DFT results

[r²SCAN] La2Ir4Ga3Ge (space group P-4m2): Ge 4p PDOS per atom integrated over occupied states = 2.6, barycentre of the filled part of the Ge 4p band referenced to the Fermi energy = -3.88 eV